Calculated properties

When an Al-for-Si substitution in 4H-SiC [P6_3mc] (4H polytype, charge 0, spin 1/2, on the hexagonal site of Si, about C1 symmetry, nucleus: C with 4 Si at 1.88 to 1.90 Å, 3.01 Å from the atom with the most spin) is calculated with PBEsol on HSE06 geometries (remark: the cell is far too small for this state; sensitive to the k-mesh; rough, as it's sensitive to the k-mesh), the ¹³C Fermi contact term a is 2.25 MHz and the dipolar ¹³C hyperfine coupling constant T (A∥ = a_iso + 2T) is 4.20 MHz.
We ran r²SCAN on HSE06 geometries on a C–Zn defect pair (C_Si–Zn_Si) in diamond cubic Si [Fd-3m] (charge -1, spin 1/2, about Cs symmetry, nucleus: C with 3 Si at 1.93 to 1.94 Å and 1 Zn at 2.12 Å, part of the defect, 3.99 Å from the atom with the most spin) (remark: in a test radical the isotropic part was over 25% off the all-electron value) and found that its ¹³C Fermi contact term a is -0.68 MHz and its dipolar ¹³C hyperfine coupling constant T (A∥ = a_iso + 2T) is 1.26 MHz.
We ran DFT-HSE06 on a substitutional O impurity in cubic diamond (C) (charge +1, spin 1/2, about C3v symmetry, nucleus: C with 4 C at 1.53 to 1.54 Å, 3.71 Å from the atom with the most spin, mean of 3 alike) and found that its ¹³C Fermi contact term a is 10.9 MHz, its dipolar ¹³C hyperfine coupling constant T (A∥ = a_iso + 2T) is 1.41 MHz, its local spin population from Voronoi analysis is 0.010 electrons, its l = 0 projected spin population in the atom's PAW sphere is 0.002 electrons and its l = 1 component of the spin population in the atom's PAW sphere is 0.005 electrons.
When C on O's site in MgO [Fm-3m] (charge +3, spin 1/2, about Cs symmetry, nucleus: C with 2 O at 1.43 Å and 4 Mg at 1.97 to 2.40 Å, part of the defect and with the most spin) is calculated with PBEsol on HSE06 geometries (remark: this charge is never the stable one), the ¹³C Fermi contact term a is 75.5 MHz, the dipolar ¹³C hyperfine coupling constant T (A∥ = a_iso + 2T) is 69.0 MHz and the local spin population from Voronoi analysis is 0.573 electrons.
When a C–Cu defect pair (C_Si–Cu_i) in quartz (SiO2) [P3_221] (charge +2, spin 1/2, about C1 symmetry, nucleus: C with 3 O at 1.27 to 1.30 Å, part of the defect, 3.39 Å from the atom with the most spin) is calculated with PBEsol on HSE06 geometries, the ¹³C Fermi contact term a is -0.04 MHz, the dipolar ¹³C hyperfine coupling constant T (A∥ = a_iso + 2T) is 0.48 MHz and the local spin population from Voronoi analysis is 0.000 electrons.
We ran DFT-HSE06 on a C–vacancy defect pair (C_Al–Va_Al) in α-Al2O3 [R-3c] (charge -1, spin 1/2, about C1 symmetry, nucleus: C with 3 O at 1.28 to 1.29 Å, part of the defect, 2.88 Å from the atom with the most spin) and found that its ¹³C Fermi contact term a is 0.00 MHz, its dipolar ¹³C hyperfine coupling constant T (A∥ = a_iso + 2T) is 0.69 MHz and its local spin population from Voronoi analysis is 0.000 electrons.